First-principles data

## Σ11 (77-1)/(-5-57)[1-10] asymmetric tilt grain boundary in rock-salt MgO
DFT (r2SCAN) results
remark: from thin grains and few k-points, so it can be tenths of an eV off; the two grains' band edges are offset, which narrows the gap
topmost occupied level with respect to the bulk VBM: 0.83 eV
lowest empty level referenced to the bulk CBM: -1.46 eV